Calculated properties

Task: estimate the r2SCAN result for Ba(O$_2$)$_3$(100) (C2/c).
Answer: specific surface energy 0.18 J m⁻²

Task: estimate the r2SCAN result for CoTcO$_3$(01$\bar{1}$2) (R3c) (remark: may be polar).
Answer: specific surface energy 1.48 J m⁻²

Task: estimate the r2SCAN+U result for CrWF$_6$(0001) (R32).
Answer: specific surface energy 1.07 J m⁻²

Q: What does r2SCAN give for Th$_2$NiP$_2$(11$\bar{2}$8) (P6$_3$/mmc) (spin-paired calculation)?
A: The specific surface energy is 1.56 J m⁻².

Q: What does r2SCAN give for the (20$\bar{2}$1) surface plane of calcium metaborate (CaB$_2$O$_4$) (P6$_3$)?
A: The specific surface energy is 1.15 J m⁻².

Q: What does r2SCAN give for the (10-12) surface of ZrOS (P-62m)?
A: The specific surface energy is 0.11 J m⁻².

Q: What does r2SCAN give for Mn$_3$IrAl(010) (P2$_1$2$_1$2$_1$)?
A: The specific surface energy is 2.08 J m⁻².

Task: estimate the r2SCAN+rVV10 result for TlCd$_3$O(OH)$_4$F$_3$(100) (P1) (remark: may be polar).
Answer: specific surface energy 0.86 J m⁻²

Task: estimate the r2SCAN+rVV10 result for TlAgCd$_2$Te$_3$(11$\bar{2}$1) (P6$_3$/mmc).
Answer: specific surface energy 0.33 J m⁻²

Q: What does r2SCAN give for La$_2$Re$_3$O$_9$(0001) (P6$_3$/m)?
A: The specific surface energy is 1.30 J m⁻².

Q: What does r2SCAN+rVV10 give for C$_{13}$Sb$_2$H$_2$Br$_6$(012) (P$\bar{1}$)?
A: The specific surface energy is 0.14 J m⁻².

Q: What does r2SCAN give for MnFe$_6$(11$\bar{2}$1) (P$\bar{6}$m2)?
A: The specific surface energy is 2.07 J m⁻².